Computed values

Formula	Case	Theory	Shortest Sn-Ir distance from the solute [Å]	QTAIM charge of the Sn solute [e]	Site volume of the Sn solute from Voronoi tessellation [Å^3]
fcc Ir symmetric tilt Σ5 (310)/[001] GB with Sn solute	solute at its minimum-energy site, area per solute 0.94 nm²	DFT-r2SCAN	2.73	1.10	17.8